First-principles data

DFT-PBEsol predicts that Al4 As3 In1 Sb2 in #44 has a computed minimum direct band gap of 0.816 eV.

DFT-PBEsol predicts that Cd4 Hg2 S1 Te5 in #156 (under biaxial strain of +1% in the (0001) plane) has a lowest optical phonon frequency at Γ (imaginary shown as negative) of 14.98 cm^-1.

DFT-HSE06 gives Al3 Cu1 Ir1 Ni1 in #99 an average volume per atom of 13 A^3/atom.

PET-MAD-S 1.6 (machine-learned potential) predicts that Al1 Ge1 Pt1 in #216 has an average volume per atom of 17 A^3/atom.

r²SCAN+rVV10 predicts that Br1 P1 Zn2 in #122 has an average volume per atom of 23 A^3/atom.

MS2 gives C1 Hf1 Si1 Sn1 in #160 a N(E) within ~0.2 eV of EF of 0.663 states/eV per atom and a Fermi-surface average of vF of 2.484 10⁵ m/s.

PET-OMAD-S (machine-learned potential) predicts that Ga2AlP2As in Cm (+1.6% uniaxial strain along [100]) has a strain-induced change in total energy of 1.823 meV per atom and a longitudinal stress in uniaxial tension (+) or compression (−) of 1.760 GPa.

DFT-HSE06 gives Au1 Ca1 Li1 in #44 (pressure: 6 GPa) (remark: without LO-TO splitting) a maximum zone-center phonon frequency (no LO-TO splitting) of 412 cm^-1.